First-principles data

Crystal & Case & Functional & Remark & O K-edge absorption onset at a cross section of 0.25 Mb [eV] & O K-edge XAS centroid (528–548 eV) [eV] & O K-edge XANES peak energy (peak 1 of 4) [eV] & E$_{peak}$ (O K-edge XAS, 2nd of 4 peaks) [eV] & E$_{peak}$ (O K-edge absorption, peak 3 of 4) [eV] & O K-edge XANES peak energy (peak 4 of 4) [eV] \\
\hline
low-density amorphous InGaZnO$_4$ (5.24 g/cm³) & O atom (neighbours Zn at 1.89 Å (which has 4 O), In at 2.02 Å (5 O), In at 2.09 Å (5 O)), defect-free, quenched sample 3, 1 eV broadening, energy scale calibrated to ZnO's measured peak & LAK with a full core hole on r2SCAN geometries & such values missed their lab check; a learned potential made the glass & 531.13 & 538.41 & 533.1 & 537.1 & 542.1 & 546.8 \\